When monoclinic Co2GeSi [P21] (uniaxially strained by +1.2% along [001]) is calculated with PET-MAD-S 1.6+D3(BJ) (machine-learned potential), the energy difference ΔE with respect to the unstrained lattice is 1.248 meV/atom and the σ_uniaxial (tensile > 0) is 2.921 GPa.

We ran LDA on monoclinic NbTa2Se2Te4 [Cm] (remark: doubtful: it includes the strain energy of another functional's geometry) and found that its ΔE_f is -0.56 eV/atom.